Simulation summary

When Ti2Zr2N3 in C2/m, monoclinic is calculated with r²SCAN, the electrons per atom (filled shells, Zr 4d) is 2.6, the band centre from the Fermi level (filled shells, Zr 4d) is -3.46 eV, the electrons per atom (filled shells, Ti 3d) is 2.6, the band centre from the Fermi level (filled shells, Ti 3d) is -2.79 eV, the electrons per atom (filled shells, N 2p) is 4.1 and the band centre from the Fermi level (filled shells, N 2p) is -5.36 eV.
When LiNbO3-type ZnPbO3 in R3c, rhombohedral is calculated with r²SCAN, the electrons per atom (filled shells, O 2p) is 5.0 and the band centre from the valence band top (filled shells, O 2p) is -2.39 eV.
When TiFe6Ge6 in P6/mmm is calculated with r²SCAN, the electrons per atom (filled shells, Ti 3d) is 3.0, the band centre from the Fermi level (filled shells, Ti 3d) is -1.59 eV, the electrons per atom (filled shells, Fe 3d) is 6.8, the band centre from the Fermi level (filled shells, Fe 3d) is -2.87 eV, the electrons per atom (filled shells, Ge 4s) is 1.5 and the band centre from the Fermi level (filled shells, Ge 4s) is -9.27 eV.
When SnAl2Ga3La3O14 in P321, trigonal is calculated with r²SCAN, the electrons per atom (filled shells, La 5d) is 1.1, the band centre from the valence band top (filled shells, La 5d) is -2.07 eV, the electrons per atom (filled shells, La 4f) is 0.2, the band centre from the valence band top (filled shells, La 4f) is -1.32 eV, the electrons per atom (filled shells, Ga 4s) is 0.5 and the band centre from the valence band top (filled shells, Ga 4s) is -5.14 eV.
When Zn4Ho8Ba5O21 in I4/m, tetragonal is calculated with r²SCAN, the electrons per atom (filled shells, O 2p) is 5.1 and the band centre from the valence band top (filled shells, O 2p) is -1.93 eV.
When Fe13Si3 in Pm-3m, cubic is calculated with r²SCAN, the electrons per atom (filled shells, Fe 3d) is 6.8, the band centre from the Fermi level (filled shells, Fe 3d) is -2.59 eV, the electrons per atom (filled shells, Si 3p) is 3.3 and the band centre from the Fermi level (filled shells, Si 3p) is -4.70 eV.
When Ga5Ir6Co in Immm, orthorhombic is calculated with r²SCAN, the electrons per atom (filled shells, Ga 4p) is 2.2 and the band centre from the Fermi level (filled shells, Ga 4p) is -5.38 eV.
When InY2S in R3m, rhombohedral is calculated with r2SCAN+rVV10, the electrons per atom (filled shells, S 3p) is 4.5 and the band centre from the Fermi level (filled shells, S 3p) is -5.17 eV.
We ran r²SCAN on Pd5FeTe in P4/mmm, tetragonal and found that its electrons per atom (filled shells, Fe 3d) is 6.3, its band centre from the Fermi level (filled shells, Fe 3d) is -4.24 eV, its electrons per atom (filled shells, Pd 4d) is 9.3, its band centre from the Fermi level (filled shells, Pd 4d) is -3.18 eV, its electrons per atom (filled shells, Te 5s) is 1.7 and its band centre from the Fermi level (filled shells, Te 5s) is -12.85 eV.
When RhZn3Tl2F12 in C2/m, monoclinic is calculated with r²SCAN, the electrons per atom (filled shells, Tl 6s) is 1.9, the band centre from the valence band top (filled shells, Tl 6s) is -2.64 eV, the electrons per atom (filled shells, Tl 6p) is 0.4, the band centre from the valence band top (filled shells, Tl 6p) is -3.05 eV, the electrons per atom (filled shells, Zn 3d) is 9.9 and the band centre from the valence band top (filled shells, Zn 3d) is -3.55 eV.
We ran r2SCAN+rVV10 on Ba6PdSb2 in P-62m and found that its electrons per atom (filled shells, Ba 5p) is 6.0, its band centre from the Fermi level (filled shells, Ba 5p) is -14.56 eV, its electrons per atom (filled shells, Pd 4d) is 9.7, its band centre from the Fermi level (filled shells, Pd 4d) is -2.68 eV, its electrons per atom (filled shells, Sb 5s) is 1.8 and its band centre from the Fermi level (filled shells, Sb 5s) is -9.07 eV.
We ran r²SCAN on Zr4IrPd3 in Pm and found that its electrons per atom (filled shells, Zr 4d) is 2.9, its band centre from the Fermi level (filled shells, Zr 4d) is -2.45 eV, its electrons per atom (filled shells, Ir 5d) is 8.0, its band centre from the Fermi level (filled shells, Ir 5d) is -3.22 eV, its electrons per atom (filled shells, Pd 4d) is 9.2 and its band centre from the Fermi level (filled shells, Pd 4d) is -3.95 eV.
We ran r²SCAN on HfMgN2 in I4_1/amd, tetragonal and found that its electrons per atom (filled shells, Hf 5d) is 2.1, its band centre from the valence band top (filled shells, Hf 5d) is -3.44 eV, its electrons per atom (filled shells, N 2p) is 4.5 and its band centre from the valence band top (filled shells, N 2p) is -2.62 eV.
When AgCe2RbSe4 in Cmcm, orthorhombic is calculated with r2SCAN+rVV10, the electrons per atom (filled shells, Rb 4p) is 6.0, the band centre from the valence band top (filled shells, Rb 4p) is -11.24 eV, the electrons per atom (filled shells, Ag 4d) is 9.8, the band centre from the valence band top (filled shells, Ag 4d) is -4.50 eV, the electrons per atom (filled shells, Ce 5d) is 1.8 and the electrons per atom (filled shells, Ce 4f) is 1.2.
When YMg2Cr3S8 in R-3m is calculated with r²SCAN, the electrons per atom (filled shells, Y 4d) is 1.8, the electrons per atom (filled shells, Cr 3d) is 4.6, the band centre from the valence band top (filled shells, Cr 3d) is -1.89 eV, the electrons per atom (filled shells, S 3p) is 4.9 and the band centre from the valence band top (filled shells, S 3p) is -2.41 eV.
When rocksalt indium monoselenide in Fm-3m, cubic is calculated with r²SCAN, the electrons per atom (filled shells, In 5s) is 1.4, the band centre from the Fermi level (filled shells, In 5s) is -4.68 eV, the electrons per atom (filled shells, In 5p) is 1.4, the electrons per atom (filled shells, Se 4p) is 4.5 and the band centre from the Fermi level (filled shells, Se 4p) is -3.83 eV.